Formula	Space group	Method	Formation enthalpy [eV per atom]
CuFeO3	C2/m, #12	r2SCAN+U	-1.05
Mg2FeIr5B2	P4/mbm	r2SCAN	-0.50